rev-vdW-DF2 run on solid C8H18S2Te (SMILES CC(C)(C)S[Te]SC(C)(C)C), molecular crystal, SG C2/c, 2 f.u./primitive cell (remark: this method missed its lab check on differences between like compounds) finished: change in zero-point energy on sublimation = -2.9 kJ/mol